Computed values

Task: estimate the PBEsol result for KNaTeBr6 in P312.
Answer: volume 36.0 Å³ per atom

Q: What does LDA give for ordered CdS0.2Te0.8 in I-4m2?
A: The formation energy is -0.39 eV per atom.

Q: What does r2SCAN give for HfGa2 in Cmcm?
A: The density of states within about 0.2 eV of the Fermi level is 0.470 states/eV per atom.

Q: What does AM05 give for SrAg2PbCl6 in R-3 (under 4.5 GPa pressure)?
A: The calculated band gap is 3.01 eV.

Task: estimate the r²SCAN+D3(BJ) result for AsP5 in Cm.
Answer: volume 20.4 Å³ per atom

Q: What does r2SCAN give for CaMgPO4F in C2/c?
A: The shortest distance from Mg to its first shell of neighbours is 1.878 Å and the longest distance from Mg to its first shell of neighbours is 2.125 Å.

Q: What does rMS-RPBEl give for KAlSe2O8 in C2/m?
A: The formation energy is -1.24 eV per atom.

Q: What does PBEsol give for ordered In0.2Al0.8Sb in Imm2 (remark: doubtful)?
A: The mean electron effective mass is 0.07 electron masses.